When Zr2Mn3Au (space group P6_3/mmc) is calculated with DFT-r2SCAN, the largest atomic magnetic moment is 3.52 μB, the volume magnetization μ_0M is 0.85 T, the spin polarization ratio at the Fermi energy (absolute value) is 5 % and the ferromagnetic stabilization energy relative to the lowest competing magnetic order is 41 meV per magnetic atom.

When rhombohedral Sb2Te3(0001) is calculated with r²SCAN+rVV10, the VBM depth below vacuum is 4.91 eV.

We ran a test of r²SCAN+U's magnetic order (no splitting calculated) on HfMoO4 (space group C2/m) (remark: not an altermagnet) and found that its average altermagnetic spin splitting (HSE06) is 0.000 eV.

When YBiCoS5 (space group P1) is calculated with r²SCAN+rVV10, the V/N is 20.0 Å³ per atom.